According to PBEsol, YCo2Si2 in I4/mmm has a magnetic moment of 0.00 μB per atom. At the r2SCAN+rVV10 level, LuTe3 in Cmcm shows a magnetic moment of 0.00 μB per atom. At the r2SCAN+rVV10 level, rocksaline MgMoN2 shows a magnetic moment of 0.00 μB per atom. According to r2SCAN, As2 Cd1 P4 Pt1 in Pnnn has a magnetic moment of 0.00 μB per atom.